PBEsol ΔSCF on HSE06 geometries gives a Si atom (bonded to 1 O at 1.66 Å, 1 N at 1.70 Å and 2 Si at 2.33 to 2.42 Å; bonded to the added N; 1.1 Å into the Si from the interface) at a regular Si-Si bond with added N (charge -1; 1.0 Å into the Si from the interface) in a stack of nitrided SiO2/Si(001) (remark: atoms' shifts narrowly missed their lab check; one small model of the interface; the frozen core made Si's shifts 12% too large in test molecules) an E_B(Si 2p, with defect) − E_B(Si 2p, same atom without defect) of -0.15 eV, an initial-state component of the Si 2p CLS vs. the same atom in the defect-free cell of -0.48 eV and a core-hole screening contribution to the Si 2p shift with respect to the same atom in the absence of the defect of 0.33 eV.
PBEsol ΔSCF on HSE06 geometries gives a Si atom (bonded to 4 O at 1.59 to 1.66 Å; 2.4 Å from the defect's centre; 3.1 Å into the amorphous SiO2 from the interface at the C face (000-1) of 4H-SiC) at an O vacancy (charge +1; spin moment 1 μB; 5.4 Å into the amorphous SiO2 from the interface at the C face (000-1) of 4H-SiC) in a stack of nitrogen-containing SiO2 on the ±(0001) surfaces of 4H-SiC (remark: atoms' shifts narrowly missed their lab check; one small model of the interface; the mean of any spin-split line; the carrier is trapped on other atoms nearby; the frozen core made Si's shifts 12% too large in test molecules) an E_B(Si 2p, with defect) − E_B(Si 2p, same atom without defect) of 0.06 eV.